DFT results

r2SCAN+rVV10 gives the (010) phosphorus surface in P-1, No. 2 a γ_surf of 0.15 J m⁻².

r2SCAN meta-GGA predicts that the (10-14) HgWN2 surface in P63/mmc, No. 194 (remark: perhaps lowered by a distortion) has a γ_surf of 0.50 J m⁻².

r2SCAN meta-GGA predicts that the (001) Cu2CdSnSeS3 surface in Cm, No. 8 (remark: may be polar) has a γ_surf of 0.91 J m⁻².

r2SCAN meta-GGA gives the (001) barium dititanate surface in C2, No. 5 a γ_surf of 0.81 J m⁻².

r2SCAN+rVV10 gives the (061) surface of SnO in Cmcm (remark: perhaps lowered by a distortion) a γ_surf of 0.25 J m⁻².

r2SCAN meta-GGA gives the (100) Zn2SiTe4 surface in I-42m, No. 121 a γ_surf of 0.30 J m⁻².

r2SCAN+rVV10 gives the (01-18) As2TeSe2 surface in R3m, No. 160 a γ_surf of 0.32 J m⁻².

r2SCAN+rVV10 gives the (2-1-16) silicon oxide phosphate surface in R-3, No. 148 a γ_surf of 1.32 J m⁻².

r2SCAN meta-GGA predicts that the (20-23) Ru2B3 surface in P63/mmc, No. 194 has a γ_surf of 3.01 J m⁻².

r2SCAN+D4 predicts that the (010) surface of Si2Te in Cmcm has a γ_surf of 0.13 J m⁻².

r2SCAN meta-GGA gives the (0001) Y2N surface in R-3m, No. 166 a γ_surf of 0.95 J m⁻².

r2SCAN meta-GGA predicts that the (201) B20 TcSi surface has a γ_surf of 2.53 J m⁻².

r2SCAN meta-GGA predicts that the (301) surface of Ta3B2 in P4/mbm has a γ_surf of 3.54 J m⁻².

r2SCAN meta-GGA predicts that the (203) surface of Ba4UN4 in C2/m has a γ_surf of 0.36 J m⁻².

r2SCAN meta-GGA gives the (100) Ra2Sn surface in Pnma, No. 62 a γ_surf of 0.44 J m⁻².

r2SCAN meta-GGA gives the (10-10) Zr10In3Sb3 surface in P-62m, No. 189 a γ_surf of 1.49 J m⁻².

r2SCAN meta-GGA gives the (010) SbO2F surface in Cc, No. 9 a γ_surf of 1.22 J m⁻².

r2SCAN meta-GGA gives the (310) surface of In4AsP3 in P-43m a γ_surf of 0.83 J m⁻².

r2SCAN meta-GGA predicts that the (111) surface of Fe6Ge5 in C2/m has a γ_surf of 1.12 J m⁻².

r2SCAN meta-GGA predicts that the (421) Mn6RuRh surface in P4/mmm, No. 123 has a γ_surf of 2.13 J m⁻².

r2SCAN meta-GGA predicts that the (110) surface of Dy3Ga5O12 in Ia-3d has a γ_surf of 2.23 J m⁻².

r2SCAN+rVV10 gives the (100) PbLa2Se4 surface in I-42d, No. 122 a γ_surf of 0.62 J m⁻².

As measured, Au (Fm-3m) has a mean surface energy of 1.4 J/m² (solid-vapor). r2SCAN meta-GGA gives the (331) gold surface a γ_surf of 1.00 J m⁻².

r2SCAN meta-GGA gives the (10-10) surface of Sc5Pb3 in P63/mcm a γ_surf of 1.14 J m⁻².

r2SCAN meta-GGA predicts that the (112) surface of orthorhombic MnCoSi in Pnma has a γ_surf of 2.07 J m⁻².

r2SCAN meta-GGA predicts that the (110) Mg6Pt surface in Cmcm, No. 63 has a γ_surf of 0.85 J m⁻².

r2SCAN meta-GGA gives the (001) surface of Ba3In3N5 in C2/c a γ_surf of 0.69 J m⁻².

r2SCAN meta-GGA gives the (10-11) Sc2BiSe surface in P63/mmc, No. 194 a γ_surf of 0.68 J m⁻².

r2SCAN meta-GGA predicts that the (112) HfZr4C5 surface in I4/mmm, No. 139 has a γ_surf of 2.14 J m⁻².

r2SCAN+rVV10 predicts that the (011) potassium aurate surface in Pmmm, No. 47 has a γ_surf of 0.46 J m⁻².

r2SCAN meta-GGA predicts that the (010) surface of Y2GaP in Cmcm has a γ_surf of 0.87 J m⁻².

r2SCAN+U gives the (102) Zn3MnS4 surface in I-42m, No. 121 a γ_surf of 0.56 J m⁻².